Q: What does HSE06 give for a substitutional Nb impurity at the Pt site (NbPt) in 1T-PtS2 (P-3m1) (1-in-9 replacement)?
A: The calculated HOMO-LUMO gap is 0.650 eV, the net μ_spin per cell is 1 μ_B and the largest local spin magnetic moment μ_spin is 0.653 μ_B.